Simulation summary

| Compound | Case | Functional | Remark | Log10 of an upper bound on the high-pressure rate constant in s⁻¹ (200 °C) | Log10 of an upper bound on the high-pressure rate constant in s⁻¹ (300 °C) | Log10 of an upper bound on the high-pressure rate constant in s⁻¹ (400 °C) |
|---|---|---|---|---|---|---|
| the gas-phase reaction CoCp(CO)(NMe3) → CoCp(NMe3) + CO | - | a collision-limit estimate on r2SCAN-D4//PBE0-D3(BJ) | not checked against measurements; a ground state's spin is unsure | -0.1 | 3.0 | 5.1 |
| gas-phase reaction InCl2(OH) → InCl(OH) + Cl | - | a collision-limit estimate on CCSD(T)//PBE0-D3(BJ) | not checked against measurements | -22.8 | -15.9 | -11.0 |
| gas-phase reaction AlBr3(NH2Me) → AlBr3 + MeNH2 | - | a collision-limit estimate on PBE0-D3(BJ) | not checked against measurements | -0.6 | 2.7 | 5.0 |
| gas-phase reaction Si(NMe2)3(Me-amd) → Si(NMe2)2(Me-amd) + NMe2 | Me-amd: N,N'-dimethylacetamidinato | a collision-limit estimate on PBE0-D3(BJ) | not checked against measurements | -16.3 | -9.9 | -5.4 |
| gas-phase reaction ZnMe(OSiH3) → ZnMe + OSiH3 | - | a collision-limit estimate on CCSD(T)//PBE0-D3(BJ) | not checked against measurements | -35.1 | -25.9 | -19.4 |
| the gas-phase reaction ZnMe(OMe) → Zn(OMe) + Me | - | a collision-limit estimate on CCSD(T)//PBE0-D3(BJ) | not checked against measurements | -18.2 | -11.9 | -7.5 |
| gas-phase reaction [Zn(vinyl)Cl]2 → 2 Zn(vinyl)Cl | - | a collision-limit estimate on PBE0-D3(BJ) | not checked against measurements | 10.0 | 11.4 | 12.5 |
| gas-phase reaction InMe2(OAc) → InMe2 + OAc | - | a collision-limit estimate on r2SCAN-D4//PBE0-D3(BJ) | not checked against measurements | -26.2 | -18.2 | -12.7 |
| gas-phase reaction Al(SiH3)Cl2 → AlCl2 + SiH3 | - | a collision-limit estimate on CCSD(T)//PBE0-D3(BJ) | not checked against measurements | -14.2 | -8.6 | -4.6 |
| the gas-phase reaction Rh(Me-amd)(cod) → Rh(cod) + Me-amd | Me-amd: N,N'-dimethylacetamidinato, cod: 1,5-cyclooctadiene | a collision-limit estimate on CCSD(T)//PBE0-D3(BJ) | not checked against measurements; the program warned about an electronic state | -25.2 | -17.2 | -11.5 |
| gas-phase reaction W(PF3)6 → W(PF3)5 + PF3 | - | a collision-limit estimate on r2SCAN-D4//PBE0-D3(BJ) | not checked against measurements | -2.3 | 1.8 | 4.6 |
| gas-phase reaction SnHBr3 → SnBr3 + H | - | a collision-limit estimate on ωB97M(2)//PBE0-D3(BJ) | not checked against measurements | -14.7 | -9.2 | -5.3 |
| the gas-phase reaction Mo(OH)4 → Mo(OH)3 + OH | - | a collision-limit estimate on PBE0-D3(BJ) | not checked against measurements | -20.3 | -13.7 | -9.0 |
| gas-phase reaction GaH2(iBu) → GaH2 + iBu | - | a collision-limit estimate on ωB97M-V//PBE0-D3(BJ) | not checked against measurements | -14.2 | -8.4 | -4.4 |
| gas-phase reaction Te(nPr)Cl → TeCl + nPr | - | a collision-limit estimate on r2SCAN-D4//PBE0-D3(BJ) | not checked against measurements; spin-orbit coupling is treated only roughly | -3.0 | 0.8 | 3.4 |
| the gas-phase reaction Sn(OiPr)2 → Sn(OiPr) + OiPr | - | a collision-limit estimate on r2SCAN-D4//PBE0-D3(BJ) | not checked against measurements | -17.5 | -10.9 | -6.4 |
| the gas-phase reaction AlH3(CO) → AlH3 + CO | - | a collision-limit estimate on CCSD(T)//PBE0-D3(BJ) | not checked against measurements | 11.9 | 12.6 | 13.1 |
| gas-phase reaction SiMe3(SMe) → SiMe3 + SMe | - | a collision-limit estimate on r2SCAN-D4//PBE0-D3(BJ) | not checked against measurements | -20.6 | -13.7 | -9.0 |
| gas-phase reaction SiH3(Me-amd) → SiH3 + Me-amd | Me-amd: N,N'-dimethylacetamidinato | a collision-limit estimate on PBE0-D3(BJ) | not checked against measurements | -21.5 | -14.4 | -9.5 |
| the gas-phase reaction RhCp(CO)(PMe3) → RhCp(PMe3) + CO | - | a collision-limit estimate on ωB97M(2)//PBE0-D3(BJ) | not checked against measurements; a ground state's spin is unsure | -10.9 | -5.7 | -2.1 |
| gas-phase reaction [LaEt3]2 → 2 LaEt3 | - | a collision-limit estimate on ωB97M-V//PBE0-D3(BJ) | not checked against measurements | -3.1 | 0.7 | 3.4 |
| the gas-phase reaction [Ca(Me-amd)2]2 → 2 Ca(Me-amd)2 | Me-amd: N,N'-dimethylacetamidinato | a collision-limit estimate on ωB97M(2)//PBE0-D3(BJ) | not checked against measurements | -0.7 | 2.8 | 5.3 |
| gas-phase reaction Nb(NEtMe)5 → Nb(NEtMe)4 + NEtMe | - | a collision-limit estimate on r2SCAN-D4//PBE0-D3(BJ) | not checked against measurements | -0.3 | 3.6 | 6.2 |
| gas-phase reaction W(NtBu)2Et2 → W(NtBu)2Et + Et | - | a collision-limit estimate on PBE0-D3(BJ) | not checked against measurements | -13.5 | -7.5 | -3.4 |
| gas-phase reaction [Ge(NH2)2]2 → 2 Ge(NH2)2 | - | a collision-limit estimate on PBE0-D3(BJ) | not checked against measurements | 10.1 | 11.7 | 12.8 |
| gas-phase reaction Zr(OMe)4(NHMe2) → Zr(OMe)4 + HNMe2 | - | a collision-limit estimate on ωB97M-V//PBE0-D3(BJ) | not checked against measurements | 9.8 | 11.1 | 12.0 |
| gas-phase reaction GaCpMe2 → GaMe2 + Cp | - | a collision-limit estimate on r2SCAN-D4//PBE0-D3(BJ) | not checked against measurements | -10.8 | -5.5 | -1.8 |
| gas-phase reaction TiCl2(OH)2 → TiCl(OH)2 + Cl | - | a collision-limit estimate on ωB97M-V//PBE0-D3(BJ) | not checked against measurements | -24.5 | -17.2 | -12.2 |
| gas-phase reaction Ag(guan) → Ag + guan | guan: N,N'-diisopropyl-2-dimethylamidoguanidinato | a collision-limit estimate on ωB97M(2)//PBE0-D3(BJ) | not checked against measurements | -5.4 | -1.5 | 1.2 |
| the gas-phase reaction V(nPr)Cl3 → VCl3 + nPr | - | a collision-limit estimate on r2SCAN-D4//PBE0-D3(BJ) | not checked against measurements | -0.2 | 3.2 | 5.6 |
| gas-phase reaction Li(NMe2) → Li + NMe2 | - | a collision-limit estimate on ωB97M-V//PBE0-D3(BJ) | not checked against measurements | -10.0 | -5.4 | -2.1 |
| gas-phase reaction P(iBu)Cl2 → PCl2 + iBu | - | a collision-limit estimate on PBE0-D3(BJ) | not checked against measurements | -10.7 | -5.3 | -1.5 |